Simulation summary

Q: What does HSE give for the (10-10) surface of Sc3Zn4Si2 in P-62m (16.7 Å film) (remark: doubtful: it includes the strain energy of another functional's geometry)?
A: The γ_surf is 1.57 J/m2.

Task: estimate the GGA-PBEsol result for BaIr2BAs in I4mm.
Answer: ΔEf -0.57 eV per atom

Task: estimate the HSE12s result for the (11-20) surface of LaNiO6I in P312 (10.4 Å film).
Answer: net magnetic moment μ 0.11 μB per atom

Q: What does r²SCAN give for a silicon-on-aluminum substitution (SiAl) (12-fold site) in Au7Al5 in C2/m, #12 (1 in 15)?
A: The unit-cell edge length a is 13.09 Å, the lattice parameter b is 3.411 Å, the cell parameter along the c axis is 10.63 Å, the average distance from the dopant site to its 12 nearest neighbors is 2.917 Å and the relative change in volume per atom is 0.938 %.

Task: estimate the r2SCAN+D3(BJ) result for SnReS4 in Cm, #8 (remark: doubtful: the cells may differ in a second way, such as a distortion that only some of them made, so their differences needn't come from the stated change).
Answer: volume per atom 20.3 Å^3/atom

Q: What does r²SCAN give for a neutral Ti-on-Fe antisite in Ti2FeIr in Fm-3m (32-atom cell)?
A: The N(E) within ~0.4 eV of EF is 0.564 states/eV per atom, the electron spin polarization in an energy window around EF is 25.12 %, the total spin moment ms of the cell is 8.024 μ_B and the largest atomic spin magnetic moment is 1.926 μ_B.

Q: What does HSE give for Zr8Ga2BC in P422, #89 (remark: doubtful: it includes the strain energy of another functional's geometry)?
A: The formation energy referenced to the P4/mcc phases of Zr4GaB and Zr4GaC is 4.816 meV per atom.

Task: estimate the r2SCAN+D3(BJ) result for a neutral S-on-Se antisite (site 3 of 3) in Nb2SSe3 in P-6m2 (36-atom cell, from the pure elements).
Answer: formation enthalpy -0.47 eV